Simulation summary

LDA gives BaMgCu2Si2 (P-3m1) an electronic DOS in a window of about ±0.4 eV centered on the Fermi energy of 0.459 states/eV per atom.
r²SCAN+D4 predicts that a (10-10)-oriented surface of ordered In0.5Ga0.5O (R-3m, rhombohedral) (4.3 Å thin film) (remark: doubtful) has a workfunction of 4.94 eV.
HSE06 gives K4TlInCl6 (C2/m, monoclinic) an atomic volume of 32.7 Å³ per atom.
HSE06 predicts that a (100)-oriented surface of Zn3SSeTe (Imm2, orthorhombic) (4.0 Å thin film) has an ionization potential (IP) of 5.74 eV.
optB88-vdW gives LaIrZn (P-62m, hexagonal) (remark: doubtful: it includes the strain energy of another functional's geometry) a ΔE_f of -0.71 eV atom⁻¹.
PET-OMat-S (machine-learned potential) predicts that Zn substituting for Mg (site 1 of 2) in Mg3CrPt12 (P4/mmm) (1 in 6) has a ΔE_sub of 1.04 eV.
PBEsol gives FeIr5In4 (P4/mmm, tetragonal) an electronic DOS in a window of about ±0.2 eV centered on the Fermi energy of 0.497 states/eV per atom, a spin polarisation of the electronic states near the Fermi level of -16.06 %, an isotropic shear modulus μ (Hill approximation) of 69.59 GPa, an aggregate Young's modulus Y (VRH) of 187.8 GPa, a c11 of 302.8 GPa and a c12 of 122.9 GPa.
PBEsol predicts that a neutral Ba-on-K antisite in KBaHgSb (F-43m, cubic) (32-atom supercell, referenced to the pure elements) (remark: doubtful) has a defect formation energy of -0.57 eV.
HISS gives a (110)-oriented surface of Fe3CoPt4 (P4/mmm, tetragonal) (9.5 Å thin film) (remark: doubtful: the cells may be in different spin or electronic states, so their differences needn't come from the stated change) an electronic DOS in a window of about ±0.2 eV centered on the Fermi energy of 0.289 states/eV per atom, a spin polarisation of the electronic states near the Fermi level of -39.24 % and a maximum spin magnetic moment on a single atom of 3.610 μB.
PET-MAD-S 1.6 (machine-learned potential) gives Al5NAs4 (Cm, monoclinic) an isotropic shear modulus μ (Hill approximation) of 50.03 GPa, an aggregate Young's modulus Y (VRH) of 124.4 GPa, a VRH Poisson's ratio of 0.244, an aggregate compressional wave velocity V_P of 6.253 km/s, a S-wave velocity of the polycrystalline material of 3.640 km/s and a Debye temperature from elastic constants of 444.9 K.
AM05 gives a substitutional H impurity at the O site (site 3 of 4) in Ag2CuAsO4 (P1, triclinic) (substitution level 1/16) a net magnetic moment of the simulation cell (spin only) of 1 μB and a maximum spin magnetic moment on a single atom of 0.430 μB.
PBEsol gives Sc3Ag3Te4Se2 (C2/m, monoclinic) an isotropic shear modulus μ (Hill approximation) of 23.05 GPa, an aggregate Young's modulus Y (VRH) of 61.75 GPa, an excess enthalpy over a mechanical mixture of P-3m1 ScAgTe2 and P-3m1 ScAgSe2 of 7.398 meV/atom, a VRH Poisson's ratio of 0.339, an aggregate compressional wave velocity V_P of 3.795 km/s and a S-wave velocity of the polycrystalline material of 1.872 km/s.
PBEsol predicts that YGa3Al2 (P-3m1, trigonal) has an incompressibility of 78 GPa.
r2SCAN gives a neutral vacant Ti site in TiWB2 (Amm2, orthorhombic) (28 atoms per supercell) an electronic DOS in a window of about ±0.4 eV centered on the Fermi energy of 0.289 states/eV per atom.
MACE-MPA-0 (machine-learned potential) gives the (100) surface of IrAu2Zn5 (I4/mmm) (10.0 Å film) (remark: doubtful: the cells may differ in a second way, such as a distortion that only some of them made, so their differences needn't come from the stated change) an E_surf of 1.03 J/m².
PBEsol predicts that a (11-20)-oriented slab of Ca2LaAg2Ge2 (film thickness ~11 Å, plane indexed on the ordered lattice, Au replacing the outermost Ag atoms) has an electronic DOS in a window of about ±0.2 eV centered on the Fermi energy of 0.506 states/eV per atom.
r2SCAN gives a substitutional Li impurity at the Ag site in LaYAg2 (Fm-3m, cubic) (substitution level 1/16) a cell length a of 7.463 Å, a ⟨d⟩ from the doped site to its 8 NNs of 3.281 Å and a per-atom volume change ΔV/V_0 of 0.378 %.
MACE-MPA-0 (machine-learned potential) gives Ga2AlAsTe2S (Cm) an incompressibility of 33 GPa.
PBEsol predicts that BaIrGeO6 (P312, trigonal) (remark: not the ground state; doubtful) has a c44 of 33.22 GPa, a VRH Poisson's ratio of 0.333, an aggregate compressional wave velocity V_P of 4.844 km/s, a S-wave velocity of the polycrystalline material of 2.424 km/s and a Debye temperature from elastic constants of 332.6 K.
r2SCAN gives a (001)-oriented surface of NiCu (C2/m, monoclinic) (17.0 Å thin film) (remark: doubtful: it includes the strain energy of another functional's geometry) an E_surf of 2.03 J/m².
LDA predicts that a (001)-oriented surface of Ti3V2N4 (C2/m, monoclinic) (6.2 Å thin film) (remark: doubtful: it includes the strain energy of another functional's geometry) has an E_surf of 2.71 J/m².
r2SCAN predicts that the (010) surface of InGa3N2As2 (Cm) (9.0 Å film) has a calculated VBM–CBM gap of 0.24 eV.
SevenNet-0 (machine-learned potential) gives a substitutional S impurity at the C site in MAX-phase niobium gallium carbide (substitution level 1/8) a ΔE_sub of -0.09 eV.
PBEsol+SOC predicts that a (001)-oriented surface of rock-salt strontium polonide (16.9 Å thin film) has a conduction band minimum below the vacuum level of 2.82 eV.